{"formula": "Rb4KCuSb2", "sg": "No. 166", "xc": "r2SCAN+rVV10", "number of electrons in occupied 5s states per Sb atom": 1.7, "occupied Sb 5s band center relative to the valence band maximum [eV]": -7.91, "number of electrons in occupied 5p states per Sb atom": 4.7, "occupied Sb 5p band center relative to the valence band maximum [eV]": -0.90}
{"formula": "La2ScPt4Ga3", "sg": "No. 115", "xc": "DFT-r2SCAN", "number of electrons in occupied 5d states per La atom": 2.1, "E_F-referenced center of mass of the occupied La 5d partial DOS [eV]": -2.71, "number of electrons in occupied 4f states per La atom": 0.2, "E_F-referenced center of mass of the occupied La 4f partial DOS [eV]": -2.21, "number of electrons in occupied 3d states per Sc atom": 1.8, "E_F-referenced center of mass of the occupied Sc 3d partial DOS [eV]": -2.47}
{"formula": "Na4(SeO4)2·3H2O", "sg": "No. 43", "xc": "DFT-r2SCAN", "number of electrons in occupied 1s states per H atom": 0.4, "occupied H 1s band center relative to the valence band maximum [eV]": -6.16, "number of electrons in occupied 4p states per Se atom": 1.4, "occupied Se 4p band center relative to the valence band maximum [eV]": -4.87, "number of electrons in occupied 2p states per O atom": 5.0, "occupied O 2p band center relative to the valence band maximum [eV]": -2.08}
{"formula": "ZrMoAl", "sg": "No. 74", "xc": "DFT-r2SCAN", "number of electrons in occupied 4d states per Zr atom": 2.9, "E_F-referenced center of mass of the occupied Zr 4d partial DOS [eV]": -1.68, "number of electrons in occupied 4d states per Mo atom": 5.4, "E_F-referenced center of mass of the occupied Mo 4d partial DOS [eV]": -2.10, "number of electrons in occupied 3p states per Al atom": 2.3, "E_F-referenced center of mass of the occupied Al 3p partial DOS [eV]": -2.82}
{"formula": "La2Pt4CuZn3", "sg": "No. 115", "xc": "DFT-r2SCAN", "number of electrons in occupied 5d states per La atom": 2.2, "E_F-referenced center of mass of the occupied La 5d partial DOS [eV]": -3.00, "number of electrons in occupied 4f states per La atom": 0.2, "E_F-referenced center of mass of the occupied La 4f partial DOS [eV]": -2.33, "number of electrons in occupied 5d states per Pt atom": 9.2, "E_F-referenced center of mass of the occupied Pt 5d partial DOS [eV]": -3.35}
{"formula": "SrAu2Sn2", "sg": "No. 139", "xc": "DFT-r2SCAN", "number of electrons in occupied 5d states per Au atom": 9.7, "E_F-referenced center of mass of the occupied Au 5d partial DOS [eV]": -4.84, "number of electrons in occupied 5s states per Sn atom": 1.6, "E_F-referenced center of mass of the occupied Sn 5s partial DOS [eV]": -7.21, "number of electrons in occupied 5p states per Sn atom": 2.9, "E_F-referenced center of mass of the occupied Sn 5p partial DOS [eV]": -3.26}
{"formula": "Fr2NaRhF6", "sg": "No. 225", "xc": "DFT-r2SCAN", "number of electrons in occupied 4d states per Rh atom": 7.1, "occupied Rh 4d band center relative to the valence band maximum [eV]": -1.71, "number of electrons in occupied 2p states per F atom": 5.7, "occupied F 2p band center relative to the valence band maximum [eV]": -3.76}
{"formula": "Cs2CdPdCl6", "sg": "No. 139", "xc": "r2SCAN+rVV10", "number of electrons in occupied 3p states per Cl atom": 5.6, "occupied Cl 3p band center relative to the valence band maximum [eV]": -2.73}
{"formula": "Y2Rh3AuGe4", "sg": "No. 115", "xc": "DFT-r2SCAN", "number of electrons in occupied 4d states per Y atom": 2.0, "E_F-referenced center of mass of the occupied Y 4d partial DOS [eV]": -2.54, "number of electrons in occupied 4d states per Rh atom": 8.4, "E_F-referenced center of mass of the occupied Rh 4d partial DOS [eV]": -2.83, "number of electrons in occupied 5d states per Au atom": 9.5, "E_F-referenced center of mass of the occupied Au 5d partial DOS [eV]": -5.59}
{"formula": "LaNiPtSn2", "sg": "No. 129", "xc": "DFT-r2SCAN", "number of electrons in occupied 5d states per La atom": 2.2, "E_F-referenced center of mass of the occupied La 5d partial DOS [eV]": -2.45, "number of electrons in occupied 4f states per La atom": 0.2, "E_F-referenced center of mass of the occupied La 4f partial DOS [eV]": -1.83, "number of electrons in occupied 3d states per Ni atom": 8.9, "E_F-referenced center of mass of the occupied Ni 3d partial DOS [eV]": -1.86}
{"formula": "W2CrFe3", "sg": "No. 166", "xc": "DFT-r2SCAN", "number of electrons in occupied 5d states per W atom": 5.0, "E_F-referenced center of mass of the occupied W 5d partial DOS [eV]": -2.82, "number of electrons in occupied 3d states per Cr atom": 5.2, "E_F-referenced center of mass of the occupied Cr 3d partial DOS [eV]": -2.43, "number of electrons in occupied 3d states per Fe atom": 6.7, "E_F-referenced center of mass of the occupied Fe 3d partial DOS [eV]": -2.94}
{"formula": "C14H15N5O", "sg": "No. 2", "xc": "r2SCAN+rVV10", "number of electrons in occupied 2p states per N atom": 3.3, "occupied N 2p band center relative to the valence band maximum [eV]": -5.34}